Computed values

crystal  symmetry  method  result
tetragonal perovskite PbTiO3  -  PBEsol  calculated smallest direct gap 2.204 eV
ZrTiCoSi2  I-4m2  SCAN  density of states within about 0.2 eV of the Fermi level 0.564 states/eV per atom; spin polarisation near the Fermi level 52.46 %; largest spin moment on one atom 1.242 μB